{"compound": "tetragonal Fe-Ir-Ga compound FeIr3Ga2", "space_group": "No. 123", "system": "(110) in-plane biaxial strain of +2%", "method": "PBEsol+DMFT", "largest lasting magnetic moment of any d shell in the paramagnetic regime [μ_B]": 2.883, "max. instantaneous d moment [μ_B]": 3.030}
{"compound": "tetragonal Mg-Sc-Ti compound Mg2Sc2Ti", "space_group": "No. 139", "system": "[001]–[110] shear strain: +1.5%", "method": "PBEsol+DMFT", "largest lasting magnetic moment of any d shell in the paramagnetic regime [μ_B]": 0.247, "max. instantaneous d moment [μ_B]": 1.708, "quasiparticle mass enhancement": 1.106}
{"compound": "orthorhombic CoNi3Se2S2", "space_group": "No. 35", "method": "PBEsol+DMFT", "largest lasting magnetic moment of any d shell in the paramagnetic regime [μ_B]": 0.431, "max. instantaneous d moment [μ_B]": 1.547, "quasiparticle mass enhancement": 1.438}
{"compound": "monoclinic Hf-Nb-Sn compound HfNb2Sn", "space_group": "No. 11", "method": "PBEsol+DMFT", "largest lasting magnetic moment of any d shell in the paramagnetic regime [μ_B]": 0.129, "max. instantaneous d moment [μ_B]": 1.737, "quasiparticle mass enhancement": 1.076}